Simulation summary

PdRh8 in #139 was studied in rVV10 (remark: doubtful: it includes the strain energy of another functional's geometry), where its formation energy per atom equals 0.06 eV atom⁻¹.

SrCa5Se6 in C2/m was studied in TM (remark: doubtful: it includes the strain energy of another functional's geometry), where its formation energy per atom equals -2.10 eV atom⁻¹.